Simulation summary

diamond cubic Si in Fd-3m, interstitial Fe next to interstitial H, charge 0, spin 3/2, about Cs symmetry, nucleus: Si with 1 H at 1.58 Å, 3 Si at 2.32 to 2.39 Å and 1 Fe at 2.39 Å, 2.39 Å from the atom with the most spin; HSE06 (remark: the isotropic part lacks core polarization); ²⁹Si principal hyperfine coupling constant (smallest in magnitude): -5.26 MHz; ²⁹Si hyperfine parameter A$_{2}$ (principal values ordered by magnitude): -7.66 MHz; largest-magnitude principal component of A(²⁹Si): -12.0 MHz
4H-carborundum in P6$_{3}$mc, no. 186, Al$_{\mathrm{Si}}$-Vac$_{\mathrm{C}}$, 4H polytype, charge 0, spin 1/2, on the hexagonal site of C and the quasi-cubic site of Si, about Cs symmetry, nucleus: Si with 4 C at 1.88 Å, 3.01 Å from the atom with the most spin; HSE06 (remark: the isotropic part lacks core polarization); ²⁹Si principal hyperfine coupling constant (smallest in magnitude): -24.3 MHz; ²⁹Si hyperfine parameter A$_{2}$ (principal values ordered by magnitude): -25.0 MHz; largest-magnitude principal component of A(²⁹Si): -32.6 MHz